First-principles data

Compound, Symmetry, System, Functional, Remark, Result
PbCP2H5I3, #38, -, r2SCAN, -, density 3.632 g/cm³; mean distance to the nearest neighbour 1.893 Å; lattice constant a 7.132 Å; lattice constant b 9.184 Å; lattice constant c 9.309 Å; mean distance from the Pb site to its 2 nearest neighbours 3.049 Å
CdSiN2, #187, -, PBE+D3(BJ), -, density 4.934 g/cm³; mean distance to the nearest neighbour 1.947 Å; lattice constant a 3.372 Å; lattice constant c 5.758 Å; mean distance from the Cd site to its 3 nearest neighbours 1.947 Å
PtNiCo3, P3m1, -, PBEsol, -, density 11.43 g/cm³; mean distance to the nearest neighbour 2.348 Å; lattice constant a 3.829 Å; lattice constant c 4.925 Å; mean distance from the Co site to its first shell of neighbours 2.449 Å
HfSi5N8, #6, -, PBE, -, density 4.390 g/cm³; mean distance to the nearest neighbour 1.761 Å; lattice constant a 7.831 Å; lattice constant b 3.005 Å; lattice constant c 7.872 Å; β of the conventional cell 118.4 °
terbium telluride (TbTe), #139, -, PBE, not the ground state, density 7.691 g/cm³; mean distance to the nearest neighbour 3.137 Å; lattice constant a 4.437 Å; lattice constant c 6.285 Å; mean distance from the Te site to its 6 nearest neighbours 3.139 Å
cesium rubidium chloride (Cs3RbCl4), #65, Cmmm order with 42% unlike pairs, PBE, -, density 3.612 g/cm³; mean distance to the nearest neighbour 3.570 Å; lattice constant a 8.319 Å; lattice constant b 16.63 Å; lattice constant c 8.319 Å
CSi2O6, #21, -, PBEsol, -, density 2.583 g/cm³; mean distance to the nearest neighbour 1.486 Å; lattice constant a 4.907 Å; lattice constant b 8.160 Å; lattice constant c 5.273 Å; mean distance from the C site to its 4 nearest neighbours 1.377 Å
Ge2Si, #139, -, PBEsol, -, density 5.527 g/cm³; mean distance to the nearest neighbour 2.708 Å; lattice constant a 3.207 Å; lattice constant c 10.13 Å; shortest distance from Si to another atom 2.708 Å